DFT results

Calculations on the Si vacancy near the interface of a SiO<sub>2</sub> layer on 4H-SiC(1-100) (in 4H-SiC, 2.1 Å from interface 2, site coordinated by 4 C) with HSE06 (remark: one site in one model; the defect moves or rebonds away from this site; includes a wider rearrangement of the stack; this method missed its lab check) yield a vertical level above valence band of 4H-SiC (charge +1 to 0) of 2.91 eV, a relaxation energy after the vertical transition (charge +1 to 0) of 0.43 eV, a vertical level above valence band of 4H-SiC (charge 0 to +1) of 1.78 eV, a relaxation energy after the vertical transition (charge 0 to +1) of 0.71 eV and a mass-weighted displacement ΔQ between the charge states (+1/0) of 1.2 amu^½ Å.